First-principles data

formula & symmetry & system & functional & density of states N(E) averaged over approximately E_F ± 0.2 eV [states/eV per atom] \\
\hline
LaSc5Al4 & No. 123 & (101) facet, t_film = 13.2 Å & HISS & 0.586 \\